According to r2SCAN meta-GGA, an O atom (bonded to 1 In, 1 Ga and 1 Zn; 3.59 Å from the defect) at an O vacancy holding one H (charge -1; as H on metal; the missing O was bonded to 1 In, 1 Ga and 2 Zn; nearest metals Ga at 1.9 Å, Zn at 2.4 Å, Zn at 2.5 Å, In at 2.9 Å and Ga at 3.4 Å) in amorphous InGaZnO4 cooled from the melt at 270 K/ps (remark: such values missed their lab check; a learned potential made the glass; it may ionize in a larger cell; metals trap two of the electrons, and in HSE06 such forms are almost never as stable as charge +1) has a ¹⁷O C_Q of -4.67 MHz and a quadrupole asymmetry parameter η of 0.80. According to rev-vdW-DF2//r2SCAN+rVV10, the reaction Hf* + 4 F* + 3 Al(CH3)3(g) → Hf vacancy + HfF(CH3)3(g) + 3 AlF(CH3)2(g) at a top Hf atom (originally bonded to 5 F and 1 O) on a-HfO2 surface, F surface density 6.7 nm⁻² (A = 1.19 nm² per surface cell) (remark: r2SCAN+rVV10 missed its lab check on which materials etch; one patch of a glass that a learned potential made; the surface is metastable, as it has a lower form) has an overall reaction energy per atom removed of 4.15 eV. According to r2SCAN+rVV10, the reaction [C6H4N3]* + MoO2Cl2 → Cl* + [C6H4N3]MoO2Cl at a full inhibitor layer of benzotriazole (bound by benzotriazole + OH* → C6H4N3* + H2O; 2.1 per nm²), less one molecule per cell, on OH-terminated amorphous SiO2 (4.1 OH nm⁻²) (slab cell with a surface area of 1.45 nm²) (remark: an unconfirmed saddle; one patch of a glass that a learned potential made; the reference layer relaxed to a lower form; the slab has a lower form) has a partial charge of the reacting Si atom at the transition state from Bader analysis of 3.27 e, a partial charge of the reacting N atom at the transition state from Bader analysis of -0.15 e, a partial charge of the reacting Mo atom at the transition state from Bader analysis of 2.52 e and a partial charge of the reacting Cl atom at the transition state from Bader analysis of -0.72 e. At the HSE06-D3//r2SCAN+rVV10 level, HfBr4 on mono-Cl-terminated Si(100)-(2×1), both dimer atoms carrying one Cl each (coverage 0.85 per nm², reacted: split into HfClBr3 (with Cl from the surface, unbound) and Br (on Si), 1 Br-Hf bond opened) (remark: not checked against measurements; other products may be lower) shows a reactive adsorption energy relative to the gas-phase molecule (negative = exothermic) of -0.61 eV. According to DFT (PBEsol), a triangular Ru_10 island on the (0001) face of Ru [No. 194] (unreconstructed, monolayer-high, unfaulted stacking, 6×6 supercell, B-type step edges (triangular microfacets)) has a relaxation-induced stabilization energy of 1.80 eV, an average nearest-neighbor distance within the island of 2.584 Å and an average height above the clean terrace of 2.02 Å. According to r2SCAN meta-GGA, diffusion of interstitial Pd in TiN [No. 225] has a QTAIM (Bader) net atomic charge of Pd at the saddle point of -0.01 e, a magnetic moment of Pd at the transition state of 0.0 μB, a relaxation volume ΔV_rel at the transition state of 25.4 Å3, a d_min(Pd-N) at the TS of 1.92 Å and a d_min(Pd-Ti) at the TS of 2.15 Å. According to r2SCAN + Boltzmann transport, fcc Ir(111) with an ordered adlayer of one O atom per primitive surface cell (primitive surface cell) (remark: this method missed its lab check; the layer's order was imposed; the layer has no moiré or disorder to scatter from) has a complement of the specularity parameter, 1 - p (0 for specular scattering) of 0.495 and a slope of film resistivity versus inverse thickness per surface, thick-film limit of 2.90 μΩ cm nm. At the optB88-vdW//rev-vdW-DF2 level, SiH3OC(CH3)(CHC(CH3)(O)) adsorbed on Ni/Si-terminated NiSi(111) (remark: the same calculation in rev-vdW-DF2 missed its lab check; a lower, chelated state may have been missed) shows an E_ads (negative if bound) of -2.25 eV and a formation energy referenced to gas-phase CH4, H2O, SiH4 and H2 of 2.75 eV.